the gas-phase dissociative electron attachment e⁻ + GeMe(OH)2 → GeMe(OH) + OH⁻; r²SCAN-D4//ωB97X-D3(BJ) (remark: not checked against measurements); E_th (thermochemical, 0 K): 1.23 eV
dissociative ionization of gas-phase RuHCl3 by electron impact to give RuHCl2⁺ + Cl + 2e⁻; PBE0-D3(BJ)//ωB97X-D3(BJ) (remark: not checked against measurements; a ground state's spin is unsure); E_th (thermochemical, 0 K): 12.06 eV
the gas-phase dissociative ionization e⁻ + B(CH2Ph)Cl2 → B(CH2Ph)Cl⁺ (rearranged) + Cl + 2 e⁻; B2GP-PLYP-D3(BJ)//ωB97X-D3(BJ) (remark: not checked against measurements); E_th (thermochemical, 0 K): 11.36 eV
the gas-phase dissociative ionization e⁻ + NbBr5 → NbBr4 + Br⁺ + 2 e⁻; r²SCAN-D4//ωB97X-D3(BJ) (remark: not checked against measurements); E_th (thermochemical, 0 K): 14.20 eV
dissociative electron ionisation of an isolated IrHCl molecule giving neutral IrH, Cl⁺ and 2 outgoing electrons; r²SCAN-D4//ωB97X-D3(BJ) (remark: not checked against measurements); E_th (thermochemical, 0 K): 16.51 eV
the gas-phase ion-pair formation e⁻ + 1-C6H12 → CH2CHCH2CH2CH2⁺ (rearranged) + CH3⁻ + e⁻, parent molecule: 1-hexene; PBE0-D3(BJ)//ωB97X-D3(BJ) (remark: not checked against measurements); E_th (thermochemical, 0 K): 10.49 eV
the gas-phase dissociative ionization e⁻ + Y(MeCp) → Y⁺ + MeCp + 2 e⁻; ωB97M-V//ωB97X-D3(BJ) (remark: not checked against measurements; a ground state's spin is unsure; spin-contaminated); E_th (thermochemical, 0 K): 10.14 eV
gas-phase dissociative ionization e⁻ + B(OiPr) → B + OiPr⁺ (rearranged) + 2 e⁻; CCSD(T)//ωB97X-D3(BJ) (remark: not checked against measurements); E_th (thermochemical, 0 K): 11.95 eV
gas-phase dissociative electron attachment e⁻ + i-C3F7OCH3 → CF3CF(O)CF3 + CH3⁻, parent molecule: heptafluoroisopropyl methyl ether; ωB97M-V//ωB97X-D3(BJ) (remark: not checked against measurements); E_th (thermochemical, 0 K): 3.66 eV
gas-phase dissociative electron attachment e⁻ + GaMe2(NHMe) → GaMe2 + NHMe⁻; CCSD(T)//ωB97X-D3(BJ) (remark: not checked against measurements); E_th (thermochemical, 0 K): 3.36 eV
dissociative ionization of gas-phase SnOBr2 by electron impact to give SnBr2⁺ + O + 2e⁻; CCSD(T)//ωB97X-D3(BJ) (remark: not checked against measurements); E_th (thermochemical, 0 K): 12.03 eV
dissociative electron ionisation of an isolated TaF5(CO) molecule giving neutral TaF4(CO), F⁺ and 2 outgoing electrons; B2GP-PLYP-D3(BJ)//ωB97X-D3(BJ) (remark: not checked against measurements); E_th (thermochemical, 0 K): 23.39 eV
the gas-phase ion-pair formation e⁻ + YH(OMe)2 → YH(OMe)⁺ + OCH3⁻ + e⁻; CCSD(T)//ωB97X-D3(BJ) (remark: not checked against measurements); E_th (thermochemical, 0 K): 9.25 eV
gas-phase dissociative electron attachment e⁻ + SnH3(NEt2) → SnH3⁻ + NEt2; B2GP-PLYP-D3(BJ)//ωB97X-D3(BJ) (remark: not checked against measurements); E_th (thermochemical, 0 K): 0.76 eV
F⁻ + OsOF⁺ ion-pair channel of gas-phase OsOF2 under electron impact; ωB97M-V//ωB97X-D3(BJ) (remark: not checked against measurements; a ground state's spin is unsure; spin-contaminated); E_th (thermochemical, 0 K): 10.99 eV
dissociative ionization of gas-phase SiCl(NH2) by electron impact to give Si(NH2)⁺ + Cl + 2e⁻; B2GP-PLYP-D3(BJ)//ωB97X-D3(BJ) (remark: not checked against measurements); E_th (thermochemical, 0 K): 11.24 eV
the gas-phase dissociative ionization e⁻ + SiHMeCl → SiHMe + Cl⁺ + 2 e⁻; PBE0-D3(BJ)//ωB97X-D3(BJ) (remark: not checked against measurements); E_th (thermochemical, 0 K): 16.91 eV
gas-phase ion-pair formation e⁻ + AsPhCl2 → AsPhCl⁺ + Cl⁻ + e⁻; r²SCAN-D4//ωB97X-D3(BJ) (remark: not checked against measurements); E_th (thermochemical, 0 K): 7.11 eV
the gas-phase dissociative ionization e⁻ + PtOBr → PtBr + O⁺ + 2 e⁻; PBE0-D3(BJ)//ωB97X-D3(BJ) (remark: not checked against measurements; a ground state's spin is unsure); E_th (thermochemical, 0 K): 17.71 eV
gas-phase dissociative ionization e⁻ + GaCl2(Me-amd) → GaCl(Me-amd) + Cl⁺ + 2 e⁻, Me-amd: N,N'-dimethylacetamidinato; PBE0-D3(BJ)//ωB97X-D3(BJ) (remark: not checked against measurements); E_th (thermochemical, 0 K): 17.43 eV
dissociative electron ionisation of an isolated TeI4 molecule giving neutral TeI3, I⁺ and 2 outgoing electrons; ωB97M-V//ωB97X-D3(BJ) (remark: not checked against measurements); E_th (thermochemical, 0 K): 11.28 eV
the gas-phase dissociative ionization e⁻ + PhPO3H2 → C6H6O3P⁺ (SMILES [O]P(=O)(O)c1ccccc1) + H + 2 e⁻, parent molecule: phenylphosphonic acid; B2GP-PLYP-D3(BJ)//ωB97X-D3(BJ) (remark: not checked against measurements; a ground state's spin is unsure); E_th (thermochemical, 0 K): 14.35 eV
H-loss channel forming InH⁻ in DEA to gaseous InH2; PBE0-D3(BJ)//ωB97X-D3(BJ) (remark: not checked against measurements); E_th (thermochemical, 0 K): 1.05 eV
the gas-phase dissociative electron attachment e⁻ + AuCl(CNMe) → AuCl⁻ + CNMe, CNMe: methyl isocyanide; B2GP-PLYP-D3(BJ)//ωB97X-D3(BJ) (remark: not checked against measurements); E_th (thermochemical, 0 K): 0.84 eV